## tetragonal GaAl₂P₂As [I4̄m2], (001) biaxial strain, ε_∥ = +4.5%, ε_⊥ = 0
HSE results
calculated band-gap energy: 2.06 eV